First-principles data

Task: estimate the r2SCAN+rVV10 result for F-43m GaAs(111)B on I4/mcm TlInSe2(100).
Answer: interfacial work of separation 0.682 J/m², minimum interfacial distance 2.36 Å and interface dipole (ID) -0.0640 eV

Task: estimate the r2SCAN+rVV10 result for tetragonal GeO$_{2}$(100)/AlAs(100), coincidence cell 2.
Answer: interfacial work of separation 1.30 J/m², minimum interfacial distance 1.69 Å and interface dipole (ID) -0.168 eV

Task: estimate the r2SCAN+rVV10 result for Zr(0001)/Zr$_{2}$InN(0001).
Answer: interfacial work of separation 3.95 J/m², minimum interfacial distance 3.26 Å and work function difference (Zr minus Zr$_{2}$InN) -0.209 eV

Task: estimate the r2SCAN+rVV10 result for SnS$_{2}$(0001)/Tm$_{2}$O$_{2}$S(0001).
Answer: interfacial work of separation 0.521 J/m², minimum interfacial distance 3.08 Å and interface dipole (ID) -0.224 eV

Task: estimate the r2SCAN+rVV10 result for MgCl$_{2}$(0001)/ZnF$_{2}$(100).
Answer: interfacial work of separation 0.187 J/m², minimum interfacial distance 3.04 Å and interface dipole (ID) -0.145 eV

Q: What does r2SCAN+rVV10 give for tetragonal ZrO$_{2}$(001)/Ca$_{3}$WO$_{6}$(001)?
A: The interfacial work of separation is 1.88 J/m², the minimum interfacial distance is 2.03 Å and the interface dipole (ID) is 1.92 eV.

Task: estimate the r2SCAN+rVV10 result for PdCoO$_{2}$(01$\bar{1}$5)/CaS(100) (remark: this method failed a lab check: work of separation).
Answer: interfacial work of separation 1.09 J/m²

Q: What does r2SCAN+rVV10 give for Fm-3m Ir(100) on Fm-3m SrO(100) (remark: this method failed a lab check: work of separation)?
A: The interfacial work of separation is 1.17 J/m².

Task: estimate the r2SCAN+rVV10 result for NaCl(110)/hexagonal GaN(11$\bar{2}$0).
Answer: interfacial work of separation 0.613 J/m², minimum interfacial distance 2.26 Å and interface dipole (ID) -1.65 eV

Q: What does r2SCAN+rVV10 give for cubic SrZrO$_{3}$(100)/WSe$_{2}$(0001)?
A: The interfacial work of separation is 0.501 J/m², the minimum interfacial distance is 3.04 Å and the interface dipole (ID) is 0.101 eV.

Task: estimate the r2SCAN+rVV10 result for NaF(100)/rhombohedral Ga$_{2}$O$_{3}$(01$\bar{1}$2).
Answer: interfacial work of separation 0.648 J/m², minimum interfacial distance 1.99 Å and interface dipole (ID) -2.03 eV

Task: estimate the r2SCAN+rVV10 result for Ni$_{3}$C(10$\bar{1}$4)/AlGaAs$_{2}$(112) [zincblende (110)] (remark: this method failed a lab check: work of separation).
Answer: interfacial work of separation 2.80 J/m²

Q: What does r2SCAN+rVV10 give for Ni$_{3}$P(110)/ThOTe(001) (remark: this method failed a lab check: work of separation)?
A: The interfacial work of separation is 0.829 J/m².

Q: What does r2SCAN+rVV10 give for SrO(100)/AgYTe$_{2}$(001)?
A: The interfacial work of separation is 0.741 J/m², the minimum interfacial distance is 2.11 Å and the interface dipole (ID) is -2.64 eV.

Q: What does r2SCAN+rVV10 give for R-3m PdCoO2(01-12) on I4/mcm TiSb2(112), fit 3?
A: The interfacial work of separation is 1.73 J/m², the minimum interfacial distance is 1.90 Å and the work function difference (PdCoO$_{2}$ minus TiSb$_{2}$) is 0.516 eV.

Task: estimate the r2SCAN+rVV10 result for Ni(100)/TbMg(100), coincidence cell 2.
Answer: interfacial work of separation 3.71 J/m², minimum interfacial distance 2.46 Å and work function difference (Ni minus TbMg) 2.08 eV

Q: What does r2SCAN+rVV10 give for CdZnTe$_{2}$(001) [zincblende (100)]/ZnTe(100), coincidence cell 2?
A: The interfacial work of separation is 1.08 J/m², the minimum interfacial distance is 2.63 Å and the interface dipole (ID) is -0.0678 eV.

Q: What does r2SCAN+rVV10 give for SrWO$_{4}$(001)/Y$_{2}$MoO$_{6}$(100)?
A: The interfacial work of separation is 1.08 J/m², the minimum interfacial distance is 2.27 Å and the interface dipole (ID) is 0.374 eV.

Task: estimate the r2SCAN+rVV10 result for PtSe$_{2}$(0001)/Sc$_{2}$O$_{3}$(110) (remark: this method failed a lab check: work of separation).
Answer: interfacial work of separation 0.464 J/m²

Q: What does r2SCAN+rVV10 give for In(101)/K$_{2}$Te(111) (remark: this method failed a lab check: work of separation)?
A: The interfacial work of separation is 0.364 J/m².

Task: estimate the r2SCAN+rVV10 result for Cd(0001)/CdF$_{2}$(111) (remark: this method failed a lab check: work of separation).
Answer: interfacial work of separation 0.602 J/m²

Task: estimate the r2SCAN+rVV10 result for ZnF$_{2}$(110)/cubic ZnS(110).
Answer: interfacial work of separation 0.763 J/m², minimum interfacial distance 1.93 Å and interface dipole (ID) 0.507 eV

Task: estimate the r2SCAN+rVV10 result for NaCl(100)/Pb$_{2}$OClF(010).
Answer: interfacial work of separation 0.274 J/m², minimum interfacial distance 2.67 Å and interface dipole (ID) -0.357 eV

Q: What does r2SCAN+rVV10 give for CaTe(100)/RbNdSe$_{2}$(10$\bar{1}$4)?
A: The interfacial work of separation is 0.835 J/m², the minimum interfacial distance is 2.96 Å and the interface dipole (ID) is 0.743 eV.